| Compound | Space group | Case | Functional | Remark | Result |
|---|---|---|---|---|---|
| hexagonal IrRh2Co9 | #189 | under biaxial strain of +2.25% in the (0001) plane | DFT-r2SCAN | - | degree of spin polarisation around E_F -59.29 %; largest on-site spin moment 1.994 Bohr magnetons |
| cubic LiMn2Te4 | #227 | magnetic ordering: ferromagnetic | DFT-r2SCAN | doubtful: the average over energy may be far from the value at the Fermi level itself, and can even change the other way | degree of spin polarisation around E_F 87.30 % |